DFT results

* molybdenum disilicide (MoSi2) in I4/mmm, P interstitial (P_i), another low site, P next to 4 Si and 3 Mo, host Si displaced off the lattice sites, 0.73 Å from the nearest ideal Si site: PBEsol on rescaled r²SCAN geometries (remark: not checked against measurements) energy above the r2SCAN ground-state configuration (P coordinated by 4 Si and 4 Mo, ZPE not included) 0.10 eV
* ditantalum nitride (Ta2N) in P-31m, Cl interstitial (Cl_i), another low site, Cl next to 6 Ta and 1 N, host N displaced off the lattice sites, 2.06 Å from the nearest ideal Ta site: RPBE on rescaled r²SCAN geometries (remark: not checked against measurements; the lowest interstitial has a host atom off its site, which may take a high barrier to reach) energy above the r2SCAN ground-state configuration (Cl coordinated by 6 Ta and 1 N, host N displaced from its lattice position, ZPE not included) 0.09 eV
* dimolybdenum carbide (Mo2C) in Pbcn, N interstitial (N_i), another low site, N next to 6 Mo and 2 C, 2.07 Å from the nearest ideal Mo site: PBEsol on rescaled r²SCAN geometries (remark: not checked against measurements; the lowest interstitial has a host atom off its site, which may take a high barrier to reach) energy above the r2SCAN ground-state configuration (N coordinated by 6 Mo and 1 C, host C displaced from its lattice position, ZPE not included) 0.09 eV
* W in Pm-3n, interstitial He, another low site, He next to 4 W, 1.61 Å from the nearest ideal W site: PBEsol on rescaled r²SCAN geometries (remark: not checked against measurements) energy relative to the most stable r2SCAN site (He with 4 W neighbors) excluding zero-point energy 0.10 eV
* TiAlN2 in I4_1/amd, Cl interstitial (Cl_i), another low site, Cl takes a site of N and pushes that atom out, Cl next to 3 Al and 3 Ti and 5 N, host N displaced off the lattice sites, 0.10 Å from the nearest ideal N site: DFT (r2SCAN) (remark: not checked against measurements; the small cell strains the interstitial, raising its energy) energy relative to r2SCAN's most stable site (Cl next to 3 Al, 3 Ti and 5 N, host N displaced off the lattice sites), without zero-point energy 0.04 eV
* Ni3Si in Pm-3m, interstitial P, another low site, P next to 8 Ni and 2 Si, host Ni displaced off the lattice sites, 1.01 Å from the nearest ideal Ni site: DFT (r2SCAN) (remark: not checked against measurements; the small cell strains the interstitial, raising its energy) energy above the r2SCAN ground-state configuration (P coordinated by 6 Ni and 2 Si, ZPE not included) 0.06 eV
* molybdenum monocarbide (MoC) in P-6m2, F interstitial (F_i), another low site, F takes a site of C and pushes that atom out, F next to 6 Mo and 3 C, host C displaced off the lattice sites, 0.43 Å from the nearest ideal C site: RPBE on rescaled r²SCAN geometries (remark: not checked against measurements) energy above the r2SCAN ground-state configuration (F coordinated by 3 Mo and 6 C, ZPE not included) -0.07 eV